orthorhombic Sr2NiAuAl4 (space group Amm2, orthorhombic), biaxial ε∥ = -1%, (001) plane / r2SCAN / electronic DOS in a window of about ±0.2 eV centered on the Fermi energy: 0.438 states/eV per atom / ⟨σ∥⟩ (tension positive): -1.533 GPa
HfTaV2O6 (space group R3) / r2SCAN / electronic DOS in a window of about ±0.2 eV centered on the Fermi energy: 0.341 states/eV per atom / spin polarization P close to the Fermi level: 99.25 % / maximum atom-resolved spin moment: 2.409 μ_B
tetragonal KCu4S3 (space group P4/mmm, tetragonal), biaxial ε∥ = -2%, (001) plane / HSE03 / electronic DOS in a window of about ±0.2 eV centered on the Fermi energy: 0.366 states/eV per atom
cubic Mo3Sb (space group Pm-3n, cubic), biaxial ε∥ = +1%, (001) plane / PBEsol / electronic DOS in a window of about ±0.2 eV centered on the Fermi energy: 0.706 states/eV per atom / E_strained − E_unstrained: 4.307 meV per atom / ⟨σ∥⟩ (tension positive): 4.371 GPa
Sc4Bi3Se (space group Cmmm) / vdW-DF-cx / electronic DOS in a window of about ±0.2 eV centered on the Fermi energy: 0.395 states/eV per atom
tetragonal MnSn2 (space group I4/mcm, tetragonal), under uniaxial strain of +1.6% in the [001] direction / v2-sregTM / electronic DOS in a window of about ±0.2 eV centered on the Fermi energy: 0.498 states/eV per atom / spin polarization P close to the Fermi level: -27.12 % / maximum atom-resolved spin moment: 2.407 μ_B [measured: unstrained MnSn2 (tetragonal, I4/mcm): ordered moment = 2.3 μB (for Mn, neutron diffraction)]
monoclinic VPd6Au2 (space group C2/m, monoclinic), +4.5% [001]/[010] shear strain / HSE06 / electronic DOS in a window of about ±0.2 eV centered on the Fermi energy: 0.373 states/eV per atom / spin polarization P close to the Fermi level: 20.94 % / maximum atom-resolved spin moment: 2.046 μ_B
CrB-type ZrSi, under uniaxial strain of +2.25% in the [100] direction / HISS / electronic DOS in a window of about ±0.2 eV centered on the Fermi energy: 0.222 states/eV per atom / average vF: 5.473 10⁵ m/s / E_strained − E_unstrained: 4.858 meV per atom / uniaxial stress σ (positive in tension): 4.154 GPa
orthorhombic ErSeI (space group Pmmn, orthorhombic) / rVV10 (remark: not the ground state; doubtful) / electronic DOS in a window of about ±0.2 eV centered on the Fermi energy: 1.635 states/eV per atom
ZrTiCo2 (space group Fm-3m), -1.6% biaxial strain in the (111) plane / LDA / electronic DOS in a window of about ±0.2 eV centered on the Fermi energy: 1.309 states/eV per atom / average vF: 3.145 10⁵ m/s / maximum atom-resolved spin moment: 0.000 μ_B
Co4PtPd2Ni3 (space group P4mm), at 5 GPa / HSE06 (remark: doubtful: the run may have ended in a false, metastable or unconverged electronic or spin state) / electronic DOS in a window of about ±0.2 eV centered on the Fermi energy: 0.475 states/eV per atom / spin polarization P close to the Fermi level: -52.66 % / maximum atom-resolved spin moment: 2.219 μ_B
tetragonal Y6Ga2CN (space group P4/mmm, tetragonal) / LDA / electronic DOS in a window of about ±0.2 eV centered on the Fermi energy: 0.319 states/eV per atom
rhombohedral CsTcF6 (space group R-3m, rhombohedral) / optPBE-vdW (remark: doubtful: the average over energy may be far from the value at the Fermi level itself, and can even change the other way) / electronic DOS in a window of about ±0.2 eV centered on the Fermi energy: 1.920 states/eV per atom
Sc4PAsBi2 (space group P2/m) / OFR2 / electronic DOS in a window of about ±0.2 eV centered on the Fermi energy: 0.242 states/eV per atom
tetragonal Zn4S2SeTe (space group P4/mmm, tetragonal) / HLE17 / electronic DOS in a window of about ±0.2 eV centered on the Fermi energy: 0.098 states/eV per atom
tetragonal Sc3Ni2Ag (space group P4/mmm, tetragonal), using the Sc3Pd2Ag cell parameters / r2SCAN / electronic DOS in a window of about ±0.2 eV centered on the Fermi energy: 0.737 states/eV per atom / VRH shear modulus G: 32.20 GPa / modulus of elasticity (Hill average): 83.75 GPa / elastic modulus C11: 119.0 GPa / elastic modulus C12: 47.36 GPa / elastic modulus C13: 46.61 GPa